| Crystal | Symmetry | Case | Method | Remark | Result | experiment |
|---|---|---|---|---|---|---|
| CoGeTi | - | thin (101̄0)-oriented layer, ca. 10 Å thick, in the ordered crystal's own setting, outermost Co sites occupied by Ni | DFT-PBEsol | - | vacuum work function 4.95 eV | - |
| orthorhombic Ca₂MgS₂Te | Immm | - | SevenNet-0 (machine-learned potential) | - | isotropic shear modulus μ (Hill approximation) 20.96 GPa; VRH Young's modulus 55.16 GPa; highest Gamma-point phonon wavenumber of the calculated cell 221.7 1/cm; Poisson's ratio (Voigt–Reuss–Hill average) 0.316; longitudinal wave velocity of the polycrystalline aggregate 4.807 km s⁻¹; transverse elastic wave velocity in the polycrystal 2.495 km s⁻¹ | - |
| hexagonal In₄Rh₂Sc₃ | P6̄ | Ga_{In} defect (12-fold site), substitution level 1/12 | r²SCAN+SOC | doubtful: it includes the strain energy of another functional's geometry | substitutional energy -0.23 eV | - |
| trigonal C₃Nb₂SiV₂ | P3m1 | Ti_{V} defect (site 3 of 4), 8.33% Ti substitution | r²SCAN+SOC | - | near-Fermi-level density of states (DOS, window half-width ≈ 0.4 eV) 0.508 states/eV per atom | - |
| RbNaSe | P4/nmm | (100) surface, 4.8 Å film | HSEsol | - | EA 1.03 eV | - |
| TiO2-II | Pbcn | (110) surface, 10.5 Å film | SevenNet-l3i5+D3(BJ) (machine-learned potential) | - | surface energy γ 1.25 J/m2 | TiO2 (rutile, P42/mnm): mean surface energy = 2.2 J/m² (calorimetry) |
| cubic AuIn₂Pd | Fm3̄m | - | WC | doubtful: it includes the strain energy of another functional's geometry | enthalpy of formation -0.30 eV/atom | - |
| SrTiF6 | Fm-3m | (001) surface, 12.8 Å film | DFT-PBEsol | - | calculated smallest valence-to-conduction band gap at the same k-point 4.670 eV | - |
| HfMn4P2 | P42/mnm | - | DFT-PBEsol | - | enthalpy of formation -0.83 eV/atom | - |
| langasite-type Al₃Ca₃NbO₁₄Si₂ | - | Pb_{Al} defect, substitution level 1/6 | PET-OMat-S (machine-learned potential) | - | substitutional energy 6.50 eV | - |
| trigonal CaF₆GaLi(112̄0) | P312 | 7.6 Å thick film | hybrid DFT (HSE06) | - | E_vac − E_VBM 10.00 eV | - |
| RbLi2SbBr6 | R-3 | (11-20) surface, 10.3 Å film | DFT (r2SCAN) | - | calculated bandgap energy 2.90 eV | - |